{"compound": "atomic N adsorbed on Mo(321) precovered with 14.4 NH per nm²", "system": "1.11 nm² cell", "method": "rev-vdW-DF2", "remark": "the layer rearranges into a higher form than its reference, and a lower one may exist; the search may have missed a lower arrangement of the layer", "shortest N–Mo bond length between adsorbate and surface [Å]": 2.02}